r2SCAN+rVV10 gives monoclinic C7H8O (space group P21) a G-modulus of 6.0 GPa, a tensile modulus of 15.2 GPa, a Poisson ratio of 0.27, a ρ of 1.27 g/cm^3, an incompressibility K of 10.5 GPa and a universal anisotropy index A^U of 2.1. r²SCAN predicts that tetragonal ordered Hf1.5Zr0.5Pd (space group P4mm) has a G-modulus of 56.2 GPa, a tensile modulus of 149 GPa, a Poisson ratio of 0.32, a ρ of 11.9 g/cm^3, an incompressibility K of 139 GPa and a universal anisotropy index A^U of 0.73. r²SCAN predicts that Zr6MnAl2 (space group P-62m) has a G-modulus of 46.2 GPa, a tensile modulus of 118 GPa, a Poisson ratio of 0.28, a ρ of 5.85 g/cm^3, an incompressibility K of 87.0 GPa and a universal anisotropy index A^U of 0.33. r²SCAN predicts that rhombohedral PdZr3S6 (space group R-3) has a G-modulus of 25.2 GPa, a tensile modulus of 66.3 GPa, a Poisson ratio of 0.32, a ρ of 4.55 g/cm^3, an incompressibility K of 59.7 GPa and a universal anisotropy index A^U of 4.2. r²SCAN predicts that hexagonal CePdSn (space group P-62m) has a G-modulus of 42.3 GPa, a tensile modulus of 110 GPa, a Poisson ratio of 0.29, a ρ of 8.66 g/cm^3, an incompressibility K of 88.6 GPa and a universal anisotropy index A^U of 0.12. r2SCAN+rVV10 gives monoclinic Ba2AgGaN (space group P21/m) a G-modulus of 12.2 GPa, a tensile modulus of 32.4 GPa, a Poisson ratio of 0.33, a ρ of 5.71 g/cm^3, an incompressibility K of 28.8 GPa and a universal anisotropy index A^U of 0.97. r²SCAN gives tetragonal Y2Ga2Al (space group P4/mbm) a G-modulus of 53.8 GPa, a tensile modulus of 131 GPa, a Poisson ratio of 0.22, a ρ of 5.26 g/cm^3, an incompressibility K of 78.3 GPa and a universal anisotropy index A^U of 0.43. r²SCAN predicts that triclinic Sr2P2TeO9 (space group P-1) has a G-modulus of 28.7 GPa, a tensile modulus of 74.1 GPa, a Poisson ratio of 0.29, a ρ of 4.35 g/cm^3, an incompressibility K of 57.5 GPa and a universal anisotropy index A^U of 2.3.